According to B3LYP-D4/C-PCM, the first intermediate in the aqueous cleavage of the Si-N bond of Si(NH2)-NH at a corner of the cage Si4(NH)6, whose other corners bear H (a cluster model of silicon nitride) by F⁻ (3 further explicit waters, etchant at 1 mol/L, associative path; at this point: adduct) has a r(Si–N_leaving) of 1.882 angstrom, a length of the new Si-F bond of 1.846 angstrom and an angle θ between the newly formed bond and the bond to the leaving group (LG) of 178 deg.
According to ωB97X-D3(BJ), gaseous Si(NH2)(OMe)⁻ (doublet, anion of: amido(methoxo)silicon) (remark: more diffuse functions might bind the anion more; the ion is at best metastable) has a distance between the silicon and nitrogen atoms of 1.812 angstrom, a distance between the silicon and oxygen atoms of 1.758 angstrom and a N–Si–O angle of 98 deg.
According to B3LYP-D4/C-PCM, the second transition state in the aqueous cleavage of the Si-N bond of Si(NHSiH3)2F-NHSiH3 (a cluster model of silicon nitride) by water (helped by F⁻) (3 further explicit waters, etchant at 1 mol/L, associative path; at this point: 2 H transfers) has a r(Si–N_leaving) of 1.818 angstrom and an imaginary frequency (absolute value) of 1004 cm⁻¹.
At the B3LYP-D4/C-PCM level, the first intermediate (IM1) in the aqueous reaction of the OH⁻ ion with Si(OH)$_2$F-NHSiH$_3$ (silicon nitride cluster model, Si-N cleavage) (3 further explicit waters, etchant at 1 mol/L, associative path; at this point: adduct) shows a r(Si–N_leaving) of 1.753 angstrom.
According to B3LYP-D4/C-PCM, the sixth transition state in the aqueous cleavage of the Si-N bond of Si(NH2)3-N(SiH3)2 (a cluster model of silicon nitride) by water (helped by NH4⁺) (3 further explicit waters, etchant at 1 mol/L, associative path; at this point: H transfer) has a r(Si–N_leaving) of 2.016 angstrom and an imaginary frequency (absolute value) of 1006 cm⁻¹.
According to B3LYP-D4/C-PCM, the third transition state in the aqueous cleavage of the Si-N bond of Si(NH2)2F-N(SiH3)2 (a cluster model of silicon nitride) by water (3 further explicit waters, in pure water, associative path; at this point: H transfer) has a r(Si–N_leaving) of 1.754 angstrom and an imaginary frequency (absolute value) of 1008 cm⁻¹.
At the B3LYP-D4/C-PCM level, the second intermediate in the aqueous cleavage of the Si-N bond of Si(NHSiH3)(NH2)2-NH2 (a cluster model of silicon nitride) by water (helped by H3PO4) (3 further explicit waters, etchant at 1 mol/L, associative path; at this point: adduct) shows a r(Si–N_leaving) of 1.960 angstrom, a length of the new Si-O bond of 1.672 angstrom and an angle θ between the newly formed bond and the bond to the leaving group (LG) of 92 deg.
At the B3LYP-D4/C-PCM level, the first intermediate in the aqueous cleavage of the Si-N bond of SiF2-NH in the ring SiF2NH(SiH2NH)2 (a cluster model of silicon nitride) by HF (3 further explicit waters, etchant at 1 mol/L, associative path; at this point: adduct) shows a r(Si–N_leaving) of 1.742 angstrom.